{"formula": "AsCaPZn₂", "sg": "#156", "xc": "G₀W₀@r2SCAN (with r2SCAN's spin-orbit coupling added)", "theoretical minimum direct band gap (G0W0+SOC) [eV]": 1.60, "lowest direct bandgap relative to the fundamental bandgap (one-shot GW with spin-orbit interaction) [eV]": 0.04}
{"formula": "NbS₄Tl₃", "sg": "#217", "xc": "G₀W₀@r2SCAN (with r2SCAN's spin-orbit coupling added)", "theoretical minimum direct band gap (G0W0+SOC) [eV]": 3.21, "lowest direct bandgap relative to the fundamental bandgap (one-shot GW with spin-orbit interaction) [eV]": 0.25}